Simulation summary

formula & symmetry & method & calculated bandgap energy [eV] \\
\hline
SrMnTi(PO4)3 & Cc & r2SCAN+U & 1.17 \\